DFT results

## Bi₄SeTe₅ (Imm2, orthorhombic)
SevenNet-l3i5 (machine-learned potential) results
remark: without LO-TO splitting
top zone-centre optical mode: 113 cm-1

## Be₂Br₃I (Cm, monoclinic)
MACE-MPA-0+D3(BJ) (machine-learned potential) results
remark: without LO-TO splitting
top zone-centre optical mode: 582 cm-1

## MoWTi₂C₄ (C2/m, monoclinic)
GGA-PBEsol results
remark: without LO-TO splitting
top zone-centre optical mode: 727 cm-1

## PtCa₂ (Fm3̄m, cubic)
SevenNet-l3i5 (machine-learned potential) results
remark: without LO-TO splitting
top zone-centre optical mode: 199 cm-1

## ULa₆O₁₂ (R3̄, rhombohedral), (0001) biaxial strain, ε = +1%
GGA-PBEsol results
remark: without LO-TO splitting
top zone-centre optical mode: 679 cm-1

## PbPdLa (P6̄m2, hexagonal)
PET-OMAD-S (machine-learned potential) results
remark: without LO-TO splitting
top zone-centre optical mode: 141 cm-1

## FeCo4Pt6Mn (Pmm2)
SevenNet-l3i5 (machine-learned potential) results
remark: without LO-TO splitting
top zone-centre optical mode: 282 cm-1

## C26H26S2 (P-1), at 4 GPa
SevenNet-0+D3(BJ) (machine-learned potential) results
remark: without LO-TO splitting
top zone-centre optical mode: 3287 cm-1